Crystal; Space group; Case; Method; Result
K2Li2PtO4; C2/m; -0.5% uniaxial strain along [001]; r²SCAN; "energy relative to the unstrained cell 0.094 meV/atom; uniaxial stress, positive in tension -0.500 GPa"
orthorhombic ordered LaIn0.5Ga1.5Al2; Amm2; -1.6% uniaxial deformation along [001]; vdW-DF3-opt2; density of states within about 0.2 eV of the Fermi level 0.515 states/eV per atom